Simulation summary

## tetragonal ZrNi₂Si₂ in I4/mmm, #139, substitutional Co on the Si site (Co_Si), substituted fraction x = 1/10
r2SCAN+rVV10 results
substitution energy E_sub: 2.44 eV

## monoclinic SnH₂F₂ in P2₁, #4, substitutional In on the Sn site (In_Sn), substituted fraction x = 1/6
HSE06+D3(BJ) results
calculated width of the largest electronic gap close to E_F: 2.007 eV
calculated highest occupied to lowest unoccupied eigenvalue gap: 1.619 eV
net spin magnetic moment per cell: 1 μB

## Pt3AuZn4 in P4/mmm, (110) surface, 8.1 Å film
WC results
work function φ: 4.46 eV

## triclinic Au₃Cu₇Ga₄ in P1̄, #2, neutral vacancy on the Cu sublattice (V_Cu) (next to 1 Au, 6 Cu and 4 Ga), cell size N_atoms = 28
r2SCAN meta-GGA results
density of states N(E) averaged over approximately E_F ± 0.4 eV: 0.288 states/eV per atom

## hexagonal GdPt₂In in P6₃/mmc, #194, (101̄0) slab, 7.9 Å thick
HSE06 hybrid DFT results
density of states N(E) averaged over approximately E_F ± 0.2 eV: 0.391 states/eV per atom
spin polarisation of the electronic states near the Fermi level: -0.02 %
highest spin moment of any atom: 7.155 μB

## TaCo in Cmcm
vdW-DF2 results
calculated E_g: 0.00 eV

## trigonal K₄Zr₅O₁₂ in P3̄m1, #164, substitutional Cs on the K site (Cs_K) (site 2 of 2), substituted fraction x = 1/8
PET-OMat-S (machine-learned potential) results
substitution energy E_sub: 0.75 eV

## B2 IrAl in Pm-3m, Bi substituting for Al, 1 in 16
HSE06 hybrid DFT results
substitution energy E_sub: 6.87 eV

## tetragonal InGa₅P₆ in P4̄m2, #115
r2SCAN meta-GGA results
cell parameter a: 3.901 angstrom
unit-cell parameter c: 16.63 angstrom

## tetragonal Zr₆Co₄AgAu in I4/mmm, #139
r2SCAN meta-GGA results
density: 8.770 g cm⁻³
mean distance to the closest neighbouring atom: 2.753 angstrom
cell parameter a: 4.466 angstrom
unit-cell parameter c: 20.66 angstrom
Au–neighbour distance averaged over the 12 closest atoms: 3.059 angstrom
Ag–neighbour distance averaged over the 12 closest atoms: 3.059 angstrom

## BaMnN₃, (100) surface slab, ~8 Å thick, indexed on the ordered crystal's axes, outermost Mn replaced by Tc
HSE06 hybrid DFT results
calculated E_g: 0.00 eV

## ordered Mg₂Si₀.₂₅Sn₀.₇₅, (111) surface slab, with a thickness of about 12 Å
r2SCAN meta-GGA results
ionisation energy: 3.41 eV

## Mg6In2N in Fm-3m
r2SCAN meta-GGA results
density of states N(E) averaged over approximately E_F ± 0.4 eV: 0.386 states/eV per atom

## tetragonal Ca₂Ag₄ZnAl₃ in P4̄m2, #115, neutral vacancy on the Ag sublattice (V_Ag) (site 3 of 3), 30-atom cell, chemical potentials of the pure elements
HSE06 hybrid DFT results
remark: doubtful: it includes the strain energy of another functional's geometry
defect formation enthalpy ΔH_f: 0.80 eV

## triclinic Zn₃Cd₂S₄Se in P1, #1
BEEF-vdW results
remark: doubtful: it includes the strain energy of another functional's geometry
mixing enthalpy with respect to I4̄ Cd₅S₄Se and I4̄ Zn₅S₄Se: 8.405 meV/atom

## monoclinic NbW₃Se₆Te₂ in Pm, #6, substitutional Ta on the W site (Ta_W) (site 1 of 3), substituted fraction x = 1/6
vdW-DF-cx results
remark: doubtful: it includes the strain energy of another functional's geometry
substitution energy E_sub: -0.78 eV

## tetragonal MgCdSSe in P4/mmm, #123, substitutional Zn on the Mg site (Zn_Mg), substituted fraction x = 1/8
GGA-PBEsol results
cell parameter a: 3.872 angstrom
unit-cell parameter c: 5.399 angstrom
relative change in volume per atom: 0.450 %

## tetragonal MgCdHg₂S₄ in I4̄2m, #121
GGA-PBEsol results
cell parameter a: 5.832 angstrom
unit-cell parameter c: 11.54 angstrom
density: 5.638 g cm⁻³
mean distance to the closest neighbouring atom: 2.483 angstrom
Hg–neighbour distance averaged over the 4 closest atoms: 2.546 angstrom

## cubic Au (gold) in Fm3̄m, #225, Ir on a lattice site (Ir_Au), substituted fraction x = 1/27
HSE06 hybrid DFT results
remark: doubtful
density of states N(E) averaged over approximately E_F ± 0.4 eV: 0.214 states/eV per atom

## D019 Ti₃In in P6₃/mmc, #194, substitutional Sn on the In site (Sn_In), substituted fraction x = 1/6
optB88-vdW results
density of states N(E) averaged over approximately E_F ± 0.4 eV: 1.254 states/eV per atom

## Ag3CuAl3 in I4mm, (110) surface, 8.4 Å film
HISS results
density of states N(E) averaged over approximately E_F ± 0.2 eV: 0.226 states/eV per atom

## rhombohedral La₂ZnVO₆ in R3̄, #148, (112̄0) slab, 11.1 Å thick
GGA-PBEsol results
density of states N(E) averaged over approximately E_F ± 0.2 eV: 0.405 states/eV per atom
spin polarisation of the electronic states near the Fermi level: 99.99 %

## tetragonal Y₄AgZn in P4/mmm, #123, (101) slab, 10.2 Å thick
r2SCAN meta-GGA results
density of states N(E) averaged over approximately E_F ± 0.2 eV: 1.333 states/eV per atom

## cubic La₅Ru₃Ga₂ in I2₁3, #199, substitutional Al on the Ga site (Al_Ga), substituted fraction x = 1/8
r2SCAN meta-GGA results
substitution energy E_sub: 0.24 eV

## orthorhombic TaPd₂ in Immm, #71, substitutional Bi on the Ta site (Bi_Ta), substituted fraction x = 1/9
optB88-vdW results
density of states N(E) averaged over approximately E_F ± 0.4 eV: 0.623 states/eV per atom

## trigonal MgYAu₂Zn₂ in P3̄m1, #164, substitutional Ga on the Zn site (Ga_Zn), substituted fraction x = 1/12
HSE06 hybrid DFT results
substitution energy E_sub: -0.28 eV

## Ga4AlSb5 in I-4, (100) surface, 19.4 Å film
TASK results
calculated E_g: 1.21 eV
measured: Al0.2Ga0.8Sb (alloy, F-43m): band gap = 0.94 eV (300 K, cast ingot, p-type 8.6e17 to 2.8e18 cm-3, optical)

## rhombohedral SrAg₂Zn in R3̄m, #166, (112̄0) slab, 4.5 Å thick
HSE06 hybrid DFT results
remark: doubtful: it includes the strain energy of another functional's geometry
surface energy σ: 0.63 J/m²

## orthorhombic CaBi₂O₄ in Fdd2, #43
MACE-MPA-0 (machine-learned potential) results
V/N: 16.9 A^3/atom

## TiTaCo2Ni4 in Pmm2
BEEF-vdW results
net magnetic moment μ: 0.22 μB per atom

## tetragonal Ta₂Sn in I4/mmm, #139, substitutional Ti on the Ta site (Ti_Ta), substituted fraction x = 1/18
HSE06 hybrid DFT results
remark: doubtful: it includes the strain energy of another functional's geometry
substitution energy E_sub: -0.48 eV

## trigonal GaAl₃N₃As in P3m1, #156
GGA-PBEsol results
formation energy from the elements: -0.71 eV atom⁻¹